Simulation summary

formula; symmetry; system; method; volume [Å³ per atom]
Sr2H3Cl; P-3m1; -; r2SCANh; 16.9
NiGeTe; P2_1/c; no spin; DFT-r2SCAN; 19.1
Lu3AuAl5; P-62m; -; DFT-r2SCAN; 19.7
Ge3O4F4; Cm; -; r2SCAN+rVV10; 11.7
U3CS; C2; -; DFT-r2SCAN; 18.5
USeS; P4/nmm; -; DFT-r2SCAN; 22.8
MgPb5; P-6m2; -; DFT-r2SCAN; 29.8
LiCoCrF6; Cmmm; -; r2SCAN+U; 10.9